Calculated properties

Q: What does r2SCAN give for Nb14VGa [P4/mmm]?
A: The elastic shear modulus is 32.2 GPa, the modulus of elasticity is 90.6 GPa, the Poisson's ratio (μ) is 0.41, the crystallographic density Dx is 8.36 g cm⁻³, the incompressibility K is 166 GPa and the elastic anisotropy (universal index) is 0.95.

Q: What does r2SCAN give for Fe3Pt [Fm-3m]?
A: The dip position in the reflection spectrum is 550 nm and the reflectivity at the bottom of the spectral dip is 57 %.

Q: What does r2SCAN give for CaLaNi6Pd2B2 [P6/mmm]?
A: The mean Bader charge on calcium atoms is 1.38 e, the mean Bader charge on lanthanum atoms is 1.45 e, the mean Bader charge on nickel atoms is -0.17 e, the mean Bader charge on palladium atoms is -0.59 e and the mean Bader charge on boron atoms is -0.32 e.

Task: estimate the r2SCAN result for Mg4AgSn [C2/c].
Answer: imaginary part of the interband dielectric function at 0.5 eV 99, imaginary part of the interband dielectric function at 0.75 eV 72, imaginary part of the interband dielectric function at 1 eV 58, imaginary part of the interband dielectric function at 1.25 eV 52, imaginary part of the interband dielectric function at 1.5 eV 46 and imaginary part of the interband dielectric function at 2 eV 25

Q: What does r2SCAN give for Ca4Nb2O9 [P2_1/c]?
A: The m*_DOS (electrons) is 2.1 m_0, the Nc at 300 K is 7.9e+19 cm⁻³, the gap to the next-higher conduction band is 0.00 eV, the hole mass is 21 m_0, the hole DOS mass mdh is 16 m_0 and the valence band effective density of states Nv at 300 K is 1.6e+21 cm⁻³.

Q: What does r2SCAN give for AgAlSnS4 [Imma]?
A: The calculated Eg^dir (with SOC) is 0.90 eV.

Task: estimate the r2SCAN result for YPt3Ga2 [P6/mmm].
Answer: imaginary part of the interband dielectric function at 0.5 eV 19, imaginary part of the interband dielectric function at 0.75 eV 37, imaginary part of the interband dielectric function at 1 eV 30, imaginary part of the interband dielectric function at 1.25 eV 20, imaginary part of the interband dielectric function at 1.5 eV 16 and imaginary part of the interband dielectric function at 2 eV 12

Task: estimate the r2SCAN shifted to the HSE06 gap result for Hg-1223 (Ba2Ca2Cu3HgO8).
Answer: n(E ⊥ c) at 589 nm 3.37 and c-axis refractive index at 589 nm 2.24